CoPdSi (P4/nmm), (100) surface, 14.0 Å film / DFT (PBEsol) / D(E) averaged from about 0.2 eV below to about 0.2 eV above EF: 0.839 states/eV per atom / spin polarization near the Fermi level: -36.62 % / maximum local spin moment: 0.810 μB